Computed values

formula & space group & case & theory & remark & result \\
\hline
Hf2ZrSeS5 & - & 2D sheet & PBEsol & - & ionization potential (IP) 6.16 eV \\
Cd2ZnS2Se & Imm2 & (100) surface, 4.1 Å film & WC & doubtful: it includes the strain energy of another functional's geometry & specific surface energy 0.39 J/m² \\